Simulation summary

DFT-r2SCAN run on ErNbRu₂ (space group Fm3̄m) finished: G-modulus = 76 GPa, elastic modulus (E) = 201 GPa
DFT-r2SCAN run on Ti₃NbMo₂C₆ (space group C2/m) finished: G-modulus = 204 GPa, elastic modulus (E) = 499 GPa
DFT-r2SCAN run on Nb₆PbSi (space group F4₁32) finished: G-modulus = 59 GPa, elastic modulus (E) = 157 GPa
r²SCAN+rVV10 run on AgMg2ScS4 (space group I4/mmm) finished: G-modulus = 44 GPa, elastic modulus (E) = 112 GPa
DFT-r2SCAN run on CaLuHf₂N₄ (space group R3̄m) finished: G-modulus = 158 GPa, elastic modulus (E) = 378 GPa
r²SCAN+rVV10 run on Rb₂Ge₂O₃ (space group R3̄m) finished: G-modulus = 30 GPa, elastic modulus (E) = 70 GPa
r²SCAN+U run on TbFeO₃ (terbium orthoferrite) (space group R3c) finished: G-modulus = 73 GPa, elastic modulus (E) = 190 GPa
r²SCAN+rVV10 run on Sn₂Te₃ (space group R3̄m) finished: G-modulus = 9 GPa, elastic modulus (E) = 24 GPa
DFT-PBEsol run on TiMoSi4 (space group P4/mmm) finished: G-modulus = 132 GPa, elastic modulus (E) = 318 GPa
r²SCAN+U run on GdV₂O₄ (space group Fddd) finished: G-modulus = 71 GPa, elastic modulus (E) = 188 GPa
r²SCAN+rVV10 run on Cu₁₅In₄CrS₂₀ (space group I4̄) finished: G-modulus = 20 GPa, elastic modulus (E) = 56 GPa
DFT-r2SCAN run on CoAl₅Te₃O₁₈ (space group P321) finished: G-modulus = 142 GPa, elastic modulus (E) = 353 GPa